With RPBE//rev-vdW-DF2, we obtain for an adlayer of RhCp on Si-terminated MnP-type RhSi(011) (axes b < a < c) (1.58 nm² cell) (remark: not checked against measurements; the surface itself rearranges; a forced packing, past saturation) an adlayer formation energy per adsorbate at 5.1/nm², with bulk Rh, gaseous CH4 and gaseous H2 as reference states of 7.26 eV.
With CCSD(T)//ωB97X-D3(BJ), we obtain for the gas-phase dissociative ionization e⁻ + GaMe(OiPr) → Ga(OiPr) + CH3⁺ + 2 e⁻ (remark: not checked against measurements) a thermochemical onset at 0 K of 10.66 eV.
Calculations on the point defect O_i in C-type Y2O3 (charge 0, atom: Y with 7 O at 2.25 to 2.43 Å, 2.4 Å from the defect) with HSE06 ΔSCF on r²SCAN geometries (remark: such values missed their lab check, which had only other elements) yield an Y 3d XPS chemical shift vs. the equivalent site in the defect-free crystal of 0.21 eV and an Y 3d core-level shift with respect to the site-averaged pristine bulk value of 0.18 eV.
With r²SCAN+rVV10, we obtain for the etch step (*GeH)(*Si)2SiH + HF(g) → (*Si)2SiHF + *GeH2 (HF breaking the Si-Ge dimer bond) on Si0.5Ge0.5(100)-(2×1):H (one H per dimer atom) (Si site with initial bond lengths Si–H 1.49 Å, Si–Si 2.35 and 2.36 Å, Si–Ge 2.46 Å, cleavage of the 2.46 Å bond, 1.22 nm² surface cell) (remark: this method missed its lab check on barriers; one random arrangement of the alloy) a barrier height ΔE‡ above the adsorbed pre-reaction complex of 1.41 eV, a transition-state energy minus the sum of the isolated reactant energies of 1.21 eV and an energy barrier for the reverse reaction of 2.38 eV.
With ωB97M-V//ωB97X-D3(BJ), we obtain for the gas-phase dissociative ionization e⁻ + WOCl2 → WOCl + Cl⁺ + 2 e⁻ (remark: not checked against measurements; a ground state's spin is unsure) a thermochemical onset at 0 K of 17.67 eV.
With r²SCAN+rVV10, we obtain for a 2-atom Cu cluster on hydroxylated α-Al2O3(0001), with 15.3 bridging OH per nm² (energetically preferred flat adsorption geometry) (remark: may include a change of the surface itself) a minimum Cu-Cu interatomic distance in the cluster of 2.22 Å, a distance to the nearest surface O atom of 2.15 Å, a cluster charge by Bader (QTAIM) partitioning of -0.01 e, a Hirshfeld-partitioned net spin moment on the supported cluster of 0.0 μ_B and a binding energy of the cluster to the surface, relative to the free cluster in the same frozen geometry (positive if bound) of 0.71 eV.
Calculations on wz-GaN:Mg,Ti with 4.17% Mg and 4.17% Ti as percentages of all cation sites (zero pressure, one Ga44Mg2Ti2N48 SQS, single-domain state) with HSE06 (remark: not checked against measurements) yield a stiffness tensor element c11 of 351 GPa, a stiffness tensor element c12 of 133 GPa, a stiffness tensor element c13 of 101 GPa, a stiffness tensor element c33 of 374 GPa and a stiffness tensor element c44 of 96 GPa.
Calculations on the gas-phase reaction Al(CH3CH(CH2)CH3)2Cp → AlCp + CH3CH(CH3)CH2CH2CH(CH3)CH3 with r²SCAN-D4//PBE0-D3(BJ) (remark: not checked against measurements) yield an enthalpy of reaction at 298 K of 46.3 kJ mol⁻¹.
Calculations on bulk Si (Fd-3m) containing In_Si defects at a site fraction of 1.56% (7.7×10²⁰ cm⁻³) (neutral dopants in a periodic supercell, undoped r2SCAN lattice parameters, without SOC) with r²SCAN (remark: not checked against measurements) yield a dopant scattering strength for holes 0.29 eV from the band edge at scattering vector 0.58 Å⁻¹, as rms matrix element times cell volume of 120 eV Å³.
With DD-r²SCAN, we obtain for a vacancy of La in hexagonal La2O3 (space group P-3m1) (net spin 1 μB at charge 0 and 0 μB at charge -1, in a metastable form at charge 0) (remark: the same atoms are lower as another defect; from an extrapolated curve; such values missed their lab check) a ΔE_rel at q = 0, initial geometry q = -1 of 1.10 eV and a HR factor, q = 0, starting at the q = -1 geometry of 42.
With RPBE on r²SCAN geometries, we obtain for slip by [001] on (100) in V (space group Im-3m) (remark: not checked against measurements) an unstable stacking fault energy γ_usf with relaxation only normal to the slip plane of 2018 mJ/m².
With r²SCAN, we obtain for an O atom (bonded to 1 In and 2 Ga; to 2 Ga and 1 Zn without the defect; 3.88 Å from the defect) at an O vacancy holding one H (charge -1; as H on metal; the missing O was bonded to 1 In, 1 Ga and 1 Zn; nearest metals Zn at 1.8 Å, In at 2.3 Å, Ga at 2.8 Å, Zn at 3.2 Å and Ga at 3.5 Å) in amorphous indium gallium zinc oxide with an atomic ratio of In:Ga:Zn = 1:3:2 (remark: not checked against measurements; a learned potential made the glass; metals trap two of the electrons, and in HSE06 such forms are almost never as stable as charge +1; includes a lasting rearrangement of the glass; without the cell's charged background, about 0.2 eV higher per unit of positive charge; with the core hole its sign may differ) an initial-state oxygen 1s core-electron binding energy minus its mean value in the film without defects of -0.22 eV and an initial-state ΔBE(O 1s) vs. the same atom without the defect of -0.24 eV.